Simulation summary

When orthorhombic HfTiV₂Mo₈ in Pmm2, #25 is calculated with DFT-LDA (remark: doubtful: it includes the strain energy of another functional's geometry), the energy of mixing from TiV3Mo8 and Hf3TiMo8 in the P-4m2 structure is -0.569 meV/atom.